Calculated properties

Within r²SCAN, an atom of phosphorus replacing scandium at the coincidence interface joining the (111) face of Al$_3$Sc to the (0001) face of titanium (one solute atom per 0.87 nm², matched at 1:4 surface cells, rotated by 0°, Ti strained by -1.6% and -1.6%) (remark: not checked against measurements; an idealized interface, with no sites tried inside the Ti; the conductor would break within itself first) is found to have a free-surface segregation energy from a substitutional site in bulk Al3Sc (negative if bound) (solute on the Al3Sc fracture surface) of -1.12 eV.